DFT results

[the RPA on two polymorphs] monoclinic aluminum orthophosphate (AlPO4) (No. 4): RPA correction to the energy difference E − E_start = 0.0 meV atom⁻¹, RPA energy relative to the starting structure = 0.0 meV atom⁻¹, additional stabilization from the RPA relative to the starting structure = 0.0 meV atom⁻¹
[r2SCAN meta-GGA] trigonal SrCuSb2O5 (No. 147): formation energy from the elements = -1.7 eV atom⁻¹